First-principles data

When α-Ga2O3 (R-3c) doped with Ta on 6.25% of the Ga sites (2.6×10²¹ cm⁻³) (periodic array of neutral dopants, at the undoped r2SCAN lattice, no spin-orbit coupling) is calculated with HSE06 on r²SCAN geometries (remark: not checked against measurements; dopant states pin the Fermi level, so the carrier count is an estimate), the atom-projected weight of Ta at the conduction band edge EC is 1.0 % and the spin splitting at the bottom of the conduction band (E_minority − E_majority) is 0.055 eV.